Simulation summary

crystal & system & functional & remark & result \\
\hline
(0001)-oriented wurtzite Al0.86Sc0.14N between shorted (111)-oriented molybdenum electrodes & 8 cation planes thick, ordered alloy with zigzag chains of the rarer cation, bcc Mo strained to fit the film, abrupt single-domain model, planes counted from the interface that the polarization points away from & r2SCAN+rVV10 & not checked against measurements; the electrode is strained by up to 5.8% & mean cation Bader charge in cation plane 7 2.32 e; mean cation Bader charge in cation plane 8 2.04 e \\
short-circuited ZrB2(0001)/Hf0.5Zr0.5O2(001)/ZrB2(0001) capacitor with a polar Pca2_1 film and Zr-terminated electrodes & 8 cation planes thick, ordered alloy, AlB2-type ZrB2 strained to fit the film, abrupt single-domain model, polarization counted from cubic fluorite, planes counted from the interface that the polarization points away from & r2SCAN+rVV10 & not checked against measurements; the film became distorted at an interface & mean cation Bader charge in cation plane 7 2.54 e; mean cation Bader charge in cation plane 8 2.00 e \\
short-circuited SrRuO3/KNbO3/SrRuO3 (001) capacitor with a tetragonal P4mm film and RuO2-terminated electrodes & 17 cation planes thick, ending in KO, cubic perovskite SrRuO3 strained to fit the film, abrupt single-domain model, planes counted from the interface that the polarization points away from & r2SCAN+rVV10 & not checked against measurements & mean cation Bader charge in cation plane 7 0.83 e; mean cation Bader charge in cation plane 8 2.86 e; mean cation Bader charge in cation plane 9 0.83 e; mean cation Bader charge in cation plane 10 2.86 e; mean cation Bader charge in cation plane 11 0.83 e; mean cation Bader charge in cation plane 12 2.86 e \\
a shorted capacitor of wurtzite Al0.67Sc0.33N (0001) between C-ended TaC(111) electrodes & 8 cation planes thick, ordered alloy with zigzag chains of the rarer cation, rock-salt TaC strained to fit the film, abrupt single-domain model, planes counted from the interface that the polarization points away from & r2SCAN+rVV10 & not checked against measurements & mean cation Bader charge in cation plane 7 2.23 e; mean cation Bader charge in cation plane 8 2.22 e \\
a shorted capacitor of polar (Pca21) Hf0.5Zr0.5O2 (001) between Mo(110) electrodes & 8 cation planes thick, ordered alloy, bcc Mo strained to fit the film, abrupt single-domain model, polarization counted from cubic fluorite, with W in place of all the outermost cations and 1 O added for each outermost cation at its top interface, polarized toward the top interface, planes counted from the interface that the polarization points away from & r2SCAN+rVV10 & not checked against measurements & mean cation Bader charge in cation plane 7 2.66 e; mean cation Bader charge in cation plane 8 2.15 e \\
short-circuited SrRuO3/BaTiO3/SrRuO3 (001) capacitor with a tetragonal P4mm film and SrO-terminated electrodes & 17 cation layers, TiO2-terminated, -2% biaxial strain, cubic perovskite SrRuO3 strained to match the film, abrupt interfaces, single domain, layers numbered from the interface the polarization points away from & r2SCAN+rVV10 & not checked against measurements & mean cation Bader charge in cation plane 7 2.29 e; mean cation Bader charge in cation plane 8 1.56 e; mean cation Bader charge in cation plane 9 2.29 e; mean cation Bader charge in cation plane 10 1.56 e; mean cation Bader charge in cation plane 11 2.29 e; mean cation Bader charge in cation plane 12 1.56 e \\
shorted parallel-plate capacitor made of (0001)-oriented WZ GaN and (111)-oriented, carbon-terminated TaC electrodes & 8 cation planes thick, rock-salt TaC strained to fit the film, single domain, planes counted from the interface that the polarization points away from & r2SCAN+rVV10 & not checked against measurements; an interface reacted & mean cation Bader charge in cation plane 7 1.62 e; mean cation Bader charge in cation plane 8 1.56 e \\
short-circuited SrVO3/PbTiO3/SrVO3 (001) capacitor with a tetragonal P4mm film and VO2-terminated electrodes & 17 cation planes thick, ending in PbO, cubic perovskite SrVO3 strained to fit the film, abrupt single-domain model, planes counted from the interface that the polarization points away from & r2SCAN+rVV10 & not checked against measurements & mean cation Bader charge in cation plane 7 1.43 e; mean cation Bader charge in cation plane 8 2.30 e; mean cation Bader charge in cation plane 9 1.43 e; mean cation Bader charge in cation plane 10 2.30 e; mean cation Bader charge in cation plane 11 1.43 e; mean cation Bader charge in cation plane 12 2.30 e \\